DFT results

non-crystalline boron silicon phosphorus oxide (Si/(B+Si+P) = 0.31, P/(B+Si+P) = 0.19) by r²SCAN+rVV10 (remark: a learned potential made the glass) => volumetric mass density 2.117 g/cc, elastic modulus 39.4 GPa, average cation coordination number 3.58, average bond length d<sub>avg</sub> 1.496 angstrom, E<sub>form</sub> -2.60 eV atom⁻¹
amorphous Mg46Si42La12 oxide by a learned potential => volumetric mass density 3.286 g/cc, total atom concentration 77.47 atoms/nm³, average cation coordination number 4.767
non-crystalline Se-Sb-Te (39 at.% Sb and 12 at.% Te, balance Se) by r²SCAN+rVV10 (remark: a learned potential made the glass) => volumetric mass density 5.338 g/cc, elastic modulus 18.3 GPa, average bond length d<sub>avg</sub> 2.688 angstrom, E<sub>form</sub> -0.150 eV atom⁻¹
non-crystalline aluminum yttrium silicon oxide (Y/(Al+Y+Si) = 0.29, Si/(Al+Y+Si) = 0.27) by a learned potential => volumetric mass density 3.490 g/cc, total atom concentration 77.58 atoms/nm³, average cation coordination number 4.928
non-crystalline tantalum titanium niobium oxide (Ti/(Ta+Ti+Nb) = 0.27, Nb/(Ta+Ti+Nb) = 0.1) by r²SCAN+rVV10 (remark: a learned potential made the glass) => volumetric mass density 6.392 g/cc, elastic modulus 93.5 GPa, average cation coordination number 5.67, average bond length d<sub>avg</sub> 1.955 angstrom, E<sub>form</sub> -3.07 eV atom⁻¹
non-crystalline LaSiON (25.2 at.% La, 16.8 at.% Si, 30.7 at.% O and 27.2 at.% N) by r²SCAN+rVV10 (remark: a learned potential made the glass) => volumetric mass density 5.318 g/cc, elastic modulus 94.9 GPa, average cation coordination number 5.60, average bond length d<sub>avg</sub> 2.299 angstrom, E<sub>form</sub> -2.52 eV atom⁻¹
non-crystalline Te-Ge-Sb (21 at.% Ge and 5 at.% Sb, balance Te) by r²SCAN+rVV10 (remark: a learned potential made the glass) => volumetric mass density 5.504 g/cc, elastic modulus 19.7 GPa, average coordination number 2.60, average bond length d<sub>avg</sub> 2.736 angstrom, E<sub>form</sub> 0.0571 eV atom⁻¹
amorphous Al56Si30Ti14 oxide by r²SCAN+rVV10 (remark: a learned potential made the glass) => volumetric mass density 2.907 g/cc, elastic modulus 105 GPa, average cation coordination number 4.43, average bond length d<sub>avg</sub> 1.768 angstrom, E<sub>form</sub> -3.11 eV atom⁻¹
non-crystalline Te-Ge-Sb (20 at.% Ge and 13 at.% Sb, balance Te) by a learned potential => volumetric mass density 5.599 g/cc, total atom concentration 29.11 atoms/nm³, average coordination number 2.834
non-crystalline gallium zinc oxide (Ga<sub>0.76</sub>Zn<sub>0.24</sub>O<sub>1.38</sub>) by r²SCAN+rVV10 (remark: a learned potential made the glass) => volumetric mass density 5.197 g/cc, elastic modulus 99.9 GPa, average cation coordination number 4.38, average bond length d<sub>avg</sub> 1.903 angstrom, E<sub>form</sub> -1.91 eV atom⁻¹
non-crystalline aluminum lanthanum oxide (Al<sub>0.72</sub>La<sub>0.28</sub>O<sub>1.5</sub>) by r²SCAN+rVV10 (remark: a learned potential made the glass) => volumetric mass density 4.288 g/cc, elastic modulus 119 GPa, average cation coordination number 5.23, average bond length d<sub>avg</sub> 2.080 angstrom, E<sub>form</sub> -3.40 eV atom⁻¹
non-crystalline Te-Sb-Ge (41 at.% Sb and 5 at.% Ge, balance Te) by r²SCAN+rVV10 (remark: a learned potential made the glass) => volumetric mass density 5.822 g/cc, elastic modulus 20.0 GPa, average coordination number 2.68, average bond length d<sub>avg</sub> 2.873 angstrom, E<sub>form</sub> 0.0236 eV atom⁻¹
non-crystalline Se-Ge-As-Te (30 at.% Ge, 24 at.% As and 15 at.% Te, balance Se) by r²SCAN+rVV10 (remark: a learned potential made the glass) => volumetric mass density 4.809 g/cc, elastic modulus 25.5 GPa, average coordination number 2.84, average bond length d<sub>avg</sub> 2.488 angstrom, E<sub>form</sub> -0.0399 eV atom⁻¹
non-crystalline silicon aluminum zirconium oxide (Al/(Si+Al+Zr) = 0.32, Zr/(Si+Al+Zr) = 0.18) by r²SCAN+rVV10 (remark: a learned potential made the glass) => volumetric mass density 3.098 g/cc, elastic modulus 97.1 GPa, average cation coordination number 4.48, average bond length d<sub>avg</sub> 1.796 angstrom, E<sub>form</sub> -3.13 eV atom⁻¹
non-crystalline titanium niobium silicon aluminum oxide (Nb/(Ti+Nb+Si+Al) = 0.29, Si/(Ti+Nb+Si+Al) = 0.17, Al/(Ti+Nb+Si+Al) = 0.16) by r²SCAN+rVV10 (remark: a learned potential made the glass) => volumetric mass density 3.692 g/cc, elastic modulus 92.4 GPa, average cation coordination number 5.04, average bond length d<sub>avg</sub> 1.871 angstrom, E<sub>form</sub> -3.07 eV atom⁻¹
non-crystalline (Hf<sub>0.56</sub>Zr<sub>0.44</sub>)O<sub>2</sub> by r²SCAN+rVV10 (remark: a learned potential made the glass) => volumetric mass density 7.721 g/cc, elastic modulus 149 GPa, average cation coordination number 6.51, average bond length d<sub>avg</sub> 2.118 angstrom, E<sub>form</sub> -3.70 eV atom⁻¹